{"formula": "trigonal ordered ZnS0.5Se0.25Te0.25", "sg": "P3m1", "xc": "MACE-MPA-0 (machine-learned potential)", "K0 [GPa]": 54}